Simulation summary

Pd25Ge9 [P-3]
functional: r2SCAN+rVV10
ΔEf: -0.46 eV/atom